{"formula": "K2MgCl2I2", "sg": "I4/mmm", "xc": "HSE06", "formation enthalpy [eV per atom]": -1.79}
{"formula": "La5P4Sb", "sg": "R-3m", "xc": "r²SCAN", "formation enthalpy [eV per atom]": -1.76}
{"formula": "Li4HF3", "sg": "Pm-3m", "case": "+1.5% uniaxial strain along [111]", "xc": "WC", "mean atomic volume [Å3/atom]": 8.3}
{"formula": "CoMnVS4", "sg": "Cm", "case": "uud state", "xc": "PBEsol", "largest single-site spin moment (m_max) [Bohr magnetons]": 1.166, "energy difference ΔE with respect to the FM-initialised solution [meV per Mn atom]": 42.66, "DOS within ~0.4 eV of E_F [states/eV per atom]": 0.607, "spin polarization near the Fermi level [%]": -3.51}
{"formula": "Sc5Ga3N8", "sg": "C222", "xc": "r²SCAN", "mean atomic volume [Å3/atom]": 10.8}
{"formula": "NbV2C", "sg": "Cmcm", "xc": "MS-B86bl", "DOS within ~0.2 eV of E_F [states/eV per atom]": 0.476}
{"formula": "NpAsS", "sg": "P4/nmm", "case": "(001) biaxial strain, ε = +1.5%", "xc": "r²SCAN", "magnetization M [μB/atom]": 1.27}
{"formula": "V2MoO6", "sg": "P-31m", "case": "(0001) biaxial strain, ε = +3.6%", "xc": "PBEsol+DMFT", "max. long-lived d moment (PM state) [Bohr magnetons]": 1.832, "largest equal-time local magnetic moment of any d shell [Bohr magnetons]": 2.134}
{"formula": "Cs2NiTeO6", "sg": "P-3m1", "xc": "DD-RSH-CAM", "calculated minimum direct band gap [eV]": 5.311}
{"formula": "Li2NbVSe4", "sg": "P-6m2", "xc": "r²SCAN", "remark": "doubtful: the gap is so narrow that the bands may be inverted", "harmonic average of the effective mass of holes over crystal directions [m₀]": 0.941}
{"formula": "Sr2BiTaO6", "sg": "Amm2", "xc": "MACE-MPA-0+D3(BJ) (machine-learned potential)", "remark": "doubtful: it relaxed to a cell whose proportions differ from the given one's by over 8%", "frequency of the lowest Γ-point optical mode (negative values denote imaginary frequencies) [1/cm]": -53.75}
{"formula": "Ga3Se2S", "sg": "P3m1", "case": "(0001) biaxial strain, ε = +1.5%", "xc": "rev-vdW-DF2", "average electron effective mass [m₀]": 0.11}
{"formula": "NbW3S4Se4", "sg": "P-6m2", "case": "(0001) biaxial strain, ε = -1%", "xc": "r2SCAN+D3(BJ)", "calculated E_g [eV]": 0.00}
{"formula": "LaZnPO", "sg": "R-3m", "xc": "PBEsol", "formation enthalpy [eV per atom]": -1.94}
{"formula": "K3Na2AuO2Te", "sg": "P-4m2", "xc": "LDA", "mean atomic volume [Å3/atom]": 24.8}
{"formula": "La2BiTe", "sg": "Cmme", "xc": "HSEsol", "remark": "doubtful: it includes the strain energy of another functional's geometry", "energy relative to the ordered I41/amd structure [meV per atom]": 2.383}